[LC-ωPBE-D3(BJ)/SMD//B3LYP-D4] Si-O bond breaking by HF + H3O⁺ (aqueous, SiO_xN_y cluster model Si(NHSiH3)2(OH)-OSiH3), reactants plus 3 explicit H2O, preformed etchant complex conc. 1 M, associative mechanism (remark: this method missed its lab check; in ωB97M-V/SMD it lies below a neighboring minimum, so is no barrier from that side): ΔG‡ of TS4 measured from the separated reactants at 25 °C (step with 2 H transfers) = -9.9 kJ/mol
[PBE0-D3(BJ)/SMD//B3LYP-D4] cleavage of the Si-N bond in Si(NH2)(OH)2-NHSiH3 (a Si3N4 model cluster) by aqueous F⁻, 1 M etchant, 3 more waters treated explicitly, associative channel (remark: this method missed its lab check; in ωB97M-V/SMD it lies below a neighboring minimum, so is no barrier from that side): Gibbs free energy of the fourth transition state (Si-N bond cleavage) relative to the separated reactants at 25 °C = 49.5 kJ/mol
[PBE0-D3(BJ)/SMD//B3LYP-D4] the aqueous cleavage of the Si-N bond of Si(CH3)(NH2)2-NHSiH3 (a cluster model of SiCN) by water, 3 further explicit waters, in pure water, associative path (remark: this method missed its lab check): Gibbs free energy of the fourth transition state (Si-N bond cleavage) relative to the separated reactants at 25 °C = 17.9 kJ/mol, ΔG_PC relative to isolated reactants (T = 25 °C) = -36.8 kJ/mol
[r²SCAN-D4/SMD//B3LYP-D4] aqueous cleavage of the Si-N bond of SiF3-N(SiH3)2 (a cluster model of silicon nitride) by HO2⁻ (keeping its O-O bond), 1 M etchant, 3 more waters treated explicitly, associative channel (remark: this method missed its lab check): Gibbs free energy of the fourth transition state (Si-N bond cleavage) relative to the separated reactants at 25 °C = -45.8 kJ/mol, ΔG_PC relative to isolated reactants (T = 25 °C) = -82.3 kJ/mol